Simulation summary

With HSE06, we obtain for a (001)-oriented surface of CuNiPdLa2 (space group No. 11) (14.0-Å-thick slab) an electron work function of 3.2 eV.
Calculations on Ag3TeSe3F (space group No. 160) with HSE06 yield an atomic volume of 27 A^3/atom.
With vdW-DF, we obtain for Sc5P4O (space group No. 79) a density of states within about 0.4 eV of the Fermi energy of 0.231 states/eV per atom.
With SCAN, we obtain for a two-dimensional (2D) nanosheet of AlInS3 a VBM depth below vacuum of 7.2 eV.
Calculations on AgPdPt2Mg4 (space group No. 166) with PBEsol yield a density of states within about 0.2 eV of the Fermi energy of 0.331 states/eV per atom, a shear modulus (VRH average) of 28.31 GPa, a VRH Young's modulus of 78.15 GPa, a single-crystal elastic constant C11 of 181.8 GPa, a single-crystal elastic constant C12 of 83.21 GPa and a single-crystal elastic constant C13 of 61.51 GPa.
Calculations on vanadium on the Ti site in MoTiSTe3 (space group No. 156) (sublattice concentration 1/4) with r2SCAN+rVV10 (remark: doubtful: the moment doesn't fit the electron count, so bands are partly filled on this k-mesh) yield a M_tot per cell of 1.889 μ_B and a largest atomic spin magnetic moment of 1.518 μ_B.
Calculations on Ti substituting for W in TaW2 (space group I4/mmm) (1 in 18) with r2SCAN+SOC (remark: doubtful: it includes the strain energy of another functional's geometry) yield a ΔE_sub of 0.4 eV.
With PBEsol, we obtain for a (11-20)-oriented surface of CuBaTeO6 (space group No. 149) (5.1-Å-thick slab) a density of states within about 0.2 eV of the Fermi energy of 1.175 states/eV per atom.
Calculations on a (10-10)-oriented surface of Zn3CuSc3Si2 (space group No. 189) (16.6-Å-thick slab) with PBEsol yield an electron work function of 3.5 eV.
Calculations on a (11-20)-oriented surface of CuScOS (space group No. 166) (3.6-Å-thick slab) with HISS yield a VBM depth below vacuum of 6.0 eV.
With r2SCAN, we obtain for a neutral vacant S site (Vac(S)) (next to 2 Ta and 1 W) in a sheet of WTaS2Se2 (supercell of 36 atoms) (remark: doubtful: the average over energy may be far from the value at the Fermi level itself, and can even change the other way) a density of states within about 0.4 eV of the Fermi energy of 0.311 states/eV per atom.
With vdW-DF3-opt1, we obtain for a (100)-oriented surface of NiRb2Sb2 (space group No. 63) (14.7-Å-thick slab) (remark: doubtful: the gap is so narrow that the bands may be crossed or inverted) a computed direct gap E_g,dir of 0.126 eV.
Calculations on Ge on the Sb site (Ge(Sb)) in In4PAsSb2 (space group No. 115) (sublattice concentration 1/8) with HSE06 yield a computed occupied-unoccupied gap of 0.000 eV.
Calculations on a (100)-oriented surface of Pd3S (space group No. 63) (7.3-Å-thick slab) with r2SCAN+SOC yield a density of states within about 0.2 eV of the Fermi energy of 0.473 states/eV per atom.
Calculations on a (110)-oriented film of barium vanadium sulfide (~11 Å thick) with PBEsol+DMFT yield a largest long-lived d-shell local moment in the paramagnetic state of 0.926 μ_B, a largest instantaneous d-shell magnetic moment of 1.901 μ_B and a QP mass enhancement of 1.910.
With HSE06, we obtain for the (100) surface of Nb8Ir (space group I4/mmm) (9.7 Å film) a computed band gap of 0.0 eV.
Calculations on Ba3SrIr4 (space group Pm) with r2SCAN yield a density of states within about 0.4 eV of the Fermi energy of 0.510 states/eV per atom and an energy relative to the composition-weighted average of BaIr and SrIr in their Pnma forms of 3.972 meV atom⁻¹.
With PBEsol, we obtain for ZnY8As3Te4 (space group No. 166) a density of states within about 0.4 eV of the Fermi energy of 0.432 states/eV per atom.
With r2SCAN, we obtain for the (100) surface of SrAu2SiSe4 (space group I222) (6.6 Å film) an average nearest-neighbour interatomic distance of 2.437 Å, an extent of the slab's atomic coordinates along the surface normal of 6.793 Å and a smallest interatomic separation of 2.308 Å.
With LDA, we obtain for a neutral vacant N site (Vac(N)) (site 6 of 8) in ZnN6 (space group No. 5) (supercell of 42 atoms) (remark: doubtful) a computed largest spacing between adjacent energy levels near the Fermi level of 1.604 eV.
Calculations on a neutral vacant O site (Vac(O)) in Bi2YbO4I (space group No. 123) (supercell of 32 atoms) with TM yield a density of states within about 0.4 eV of the Fermi energy of 0.504 states/eV per atom.
With r2SCAN, we obtain for a two-dimensional (2D) nanosheet of O3-cobalt dioxide (4 layers thick) an electron work function of 8.0 eV.
With r2SCAN, we obtain for W5V4 (space group No. 12) a lattice constant a of 9.301 Å, a lattice parameter b of 4.333 Å, a lattice parameter c of 8.028 Å, a ρ_calc of 14.14 g cm⁻³, an average nearest-neighbour interatomic distance of 2.656 Å and a β (conventional cell) of 125.4 deg.
Calculations on In8Ir2CaSr (space group No. 25) with r2SCAN yield a ρ_calc of 8.333 g cm⁻³, an average nearest-neighbour interatomic distance of 2.820 Å, a lattice constant a of 4.323 Å, a lattice parameter b of 8.699 Å, a lattice parameter c of 7.582 Å and a mean Sr–neighbor distance (13 nearest neighbors) of 3.507 Å.